| Compound | Space group | Theory | Calculated electronic band gap [eV] |
|---|---|---|---|
| MgSbO2F | P21/m | DD-r2SCANH+SOC | 5.55 |
| SrMgNI | P63mc | HSE06 hybrid DFT | 2.61 |